CdYKN₂ (space group P4̄m2) by PBE0@PBE => calculated electronic band gap 1.66 eV
ordered Sn₀.₁Ge₀.₂Si₀.₇ (space group Cm), V_Ge[0] center (next to 4 Si), cell size N_atoms = 30 by DFT-PBEsol (remark: doubtful) => net μ_spin per cell 0.172 μ_B, largest single-site spin moment (m_max) 0.020 μ_B
Mo₃S₅Se (space group Cm), Cl_S center (site 3 of 5), dopant: Cl, 20% by PBE+D3(BJ) => unit cell dimension a 12.44 angstrom, b lattice parameter 3.187 angstrom, unit-cell parameter c 9.492 angstrom, average distance from the impurity site to the 3 nearest atoms 2.538 angstrom, change in cell volume per atom 1.452 %
Zr₃HfCN₃ (space group R3m), Hf_Zr[0] center (site 3 of 3), pure-element reservoirs, 32-atom supercell by DFT-PBEsol => formation energy E_f -0.12 eV
Ag₃LiCl₄ (100) (space group C2/m), 6.4 Å slab by MS2 => electron affinity χ 3.66 eV
SnGeSb4Se8 (space group Cm), sheet, 1 layer by HSE06@PBE (remark: doubtful: the step to a band edge, which was taken from another method's bands, may not hold here) => IP 4.91 eV
hexagonal GaMn₃ (0001) (space group P6₃/mmc), 4.2 Å slab by DFT-PBE (remark: doubtful) => workfunction 4.81 eV
ordered SnGe₀.₅Si₁.₅N₄ (space group R3m) by DFT-PBEsol => bulk modulus 232 GPa
orthorhombic NiYO₃, V_O[0] center (5-fold site), cell size N_atoms = 40 by DFT-r2SCAN (remark: doubtful: the moment doesn't fit the electron count, so bands are partly filled on this k-mesh) => net μ_spin per cell 9.333 μ_B, largest single-site spin moment (m_max) 1.218 μ_B
ordered Ge₀.₇Si₀.₃ (space group R3m), V_Ge[0] center (site 3 of 7), 30-atom cell, Ge-rich growth conditions by DFT-r2SCAN (remark: doubtful: it includes the strain energy of another functional's geometry) => formation energy E_f 2.97 eV
ordered In₀.₆₂₅Al₀.₃₇₅As₀.₁₂₅P₀.₁₂₅Sb₀.₇₅ (space group Pm) by optB88-vdW (remark: doubtful: it includes the strain energy of another functional's geometry) => energy relative to the composition-weighted average of In₅Al₃As₂Sb₆ and In₅Al₃P₂Sb₆ in their Pm forms 1.249 meV/atom
SnGeSiN₄ (space group Cc) by PET-OMAD-S (machine-learned potential) => V/N 11.9 Å3/atom
SnSi₂CGe₂ (space group Cm) by r2SCAN+D3(BJ) => near-Fermi-level density of states (DOS, window half-width ≈ 0.2 eV) 0.144 states/eV per atom
ordered Ta₀.₅Nb₀.₅C (space group P6̄m2), V_Ta[0] center, pure-element reservoirs, 32-atom supercell by PET-MAD-S 1.6 (machine-learned potential) => formation energy E_f 5.10 eV
ordered Cs₀.₅Rb₀.₅NiCl₃ (space group P6̄m2), V_Cl[0] center (site 2 of 2), cell size N_atoms = 30 by DFT-r2SCAN => average displacement of first-nearest-neighbor atoms away from the defect site 0.069 angstrom, max. displacement of host atoms 0.186 angstrom
cubic Laves phase Cr₂Nb, V_Cr[0] center, cell size N_atoms = 24 by DFT-r2SCAN (remark: doubtful) => near-Fermi-level density of states (DOS, window half-width ≈ 0.4 eV) 0.914 states/eV per atom
ordered Cd₀.₂Zn₀.₈Se (100) (space group I4̄m2), 6.2 Å slab by DFT-PBE => IP 5.58 eV
AlIn₅N₆ (space group P3m1), C_N center (site 1 of 6), 1-in-18 replacement by vdW-DF2 (remark: doubtful: it includes the strain energy of another functional's geometry) => substitution energy 2.85 eV
GeSi₅ (100) (space group I4̄m2), film thickness: 7.7 Å, termination: H by DFT-r2SCAN => IP 4.84 eV
Ba3Ge2 (space group P43212), (100) surface, 12.5 Å film by DFT-r2SCAN => workfunction 2.42 eV
rhombohedral Ni₃C by DFT (LDA) => calculated electronic band gap 0.00 eV
Al₂CS (112̄0) (space group R3m), 6.9 Å slab by HSEsol => IP 5.41 eV
BiCuSeO (space group P4/nmm), (100) surface, 7.8 Å film by DFT (LDA) => electron affinity χ 4.08 eV
BiSb₃Te₆, 2D sheet by HSE06@PBE => calculated largest gap near EF 1.104 eV, calculated ε(lowest unoccupied) − ε(highest occupied) 1.104 eV
Cu₃Co (110) (space group Pmmm), 8.1 Å slab by DFT-PBEsol => near-Fermi-level density of states (DOS, window half-width ≈ 0.2 eV) 0.970 states/eV per atom, DOS spin polarization near EF -61.89 %, largest single-site spin moment (m_max) 1.614 μ_B
Al₃Ag₂ (space group P3̄m1) by EAM (force field) => V/N 19.3 Å3/atom
ordered MgBr₀.₅Cl₁.₅ (space group C2/m) by PBE+D3(BJ) => calculated electronic band gap 5.17 eV
Sb₃V₃N₈ (space group R3), C_N center (next to 3 V), 1-in-16 replacement by DFT-PBE => unit cell dimension a 10.02 angstrom, unit-cell parameter c 7.358 angstrom, average distance from the impurity site to the 3 nearest atoms 2.006 angstrom, change in cell volume per atom 0.914 %
ZrSe₃, Cl_Se center (4-fold site) in a sheet, 1-in-24 replacement by DFT-PBE => unit cell dimension a 3.771 angstrom, b lattice parameter 5.407 angstrom, distance between the outermost atomic planes 6.278 angstrom, average distance from the impurity site to the 4 nearest atoms 2.863 angstrom, ΔA_atom/A_atom -1.635 %
WCrTi₄N₆ (space group C2/m) by DFT-PBE => V/N 9.6 Å3/atom
VHfO₄ (space group Pc) by WC => ΔHf -3.07 eV atom⁻¹
In3AlP4 (space group Cm), (010) surface, 6.2 Å film by SevenNet-l3i5 (machine-learned potential) => E_surf 0.66 J/m2